| compound | space group | case | functional | remark | most stable charge state (at the core, Fermi level at mid-gap) [e] | most stable charge state (in the bulk, Fermi level at mid-gap) [e] | transition level above the bulk valence band (+1/0, at the core) [eV] | transition level above the bulk valence band (0/-1, at the core) [eV] | transition level above the bulk valence band (+2/+1, in the bulk) [eV] | transition level above the bulk valence band (+1/0, in the bulk) [eV] |
|---|---|---|---|---|---|---|---|---|---|---|
| silicon carbide | P63mc | tungsten on the silicon sublattice at a threading edge dislocation with b = 1/3⟨11-20⟩, 4H, Burgers vector b = 1/3⟨11-20⟩, dislocation line ∥ [0001], (1-100) glide plane, most stable core found, one defect every 10.1 Å along the dislocation | HSE06 on r2SCAN geometries | not checked against measurements | 0.00 | 1 | 1.26 | 1.63 | 1.02 | 1.68 |